Simulation summary

## hydroxylated wurtzite ZnO(0001) (5.6 bridging OH/nm²), surface Zn atom (bonded to 3 O, and to Cl of the adsorbate; 1.3 Å below the adsorbate-free surface's top heavy atom) beside reacted SiHCl3 (split into Cl2HSi (on O) and Cl (on Zn)), adsorbate coverage of 0.92 per nm²
r²SCAN ΔSCF on r²SCAN+rVV10 geometries results
remark: its lab check passed, but had no case like this; the slab has an unscreened polarization field; the slab's own field lowers the top's lines by roughly 0.2 eV against the substrate's; other products may be lower
Zn 2p3/2 binding energy shift relative to the substrate peak: 0.05 eV
Zn 2p3/2 CLS in the initial-state approximation, relative to the substrate peak: 0.00 eV